First-principles data

[HSE06 + spin-orbit coupling] In0.25Al0.1875Ga0.5625As/AlAs on GaAs(001): electron barrier from the first layer into the second = 0.138 eV, hole barrier from the first layer into the second = 0.569 eV, calculated first layer's gap = 1.26 eV, calculated second layer's gap = 1.97 eV
[HSE06 + spin-orbit coupling] Al₀.₈₇₅Ga₀.₁₂₅Sb–In₀.₇₅Al₀.₀₆₂₅Ga₀.₁₈₇₅As heterointerface, coherently strained to (001)-oriented InAs: electron barrier from the first layer into the second = -1.24 eV, hole barrier from the first layer into the second = 0.229 eV, calculated first layer's gap = 1.36 eV, calculated second layer's gap = 0.344 eV
[HSE06 + spin-orbit coupling] CdS₀.₈₁₂₅Se₀.₁₈₇₅–MgSe₀.₉₃₇₅Te₀.₀₆₂₅ heterointerface, coherently strained to (001)-oriented Hg₀.₆₈₇₅Zn₀.₃₁₂₅Se: electron barrier from the first layer into the second = 1.21 eV, hole barrier from the first layer into the second = 0.123 eV, calculated first layer's gap = 1.86 eV, calculated second layer's gap = 3.19 eV
[HSE06 + spin-orbit coupling] In₀.₅Al₀.₅P₀.₉₃₇₅Sb₀.₀₆₂₅–GaP₀.₅₆₂₅Sb₀.₄₃₇₅ heterointerface, coherently strained to (001)-oriented GaAs: electron barrier from the first layer into the second = 0.153 eV, hole barrier from the first layer into the second = -0.763 eV, calculated first layer's gap = 1.95 eV, calculated second layer's gap = 1.34 eV